Compound  Space group  Case  Functional  Result
La3ReO8  Cmcm  +1% uniaxial strain along [100]  PBEsol  distance from Re to its farthest first-shell neighbor 1.942 Å; average transverse strain -0.404 %
Mo3ReS8  Pmm2  +1.6% biaxial strain in the (010) plane  r2SCAN+D3(BJ)  distance from Re to its farthest first-shell neighbor 2.399 Å; out-of-plane strain normal to (010) -0.768 %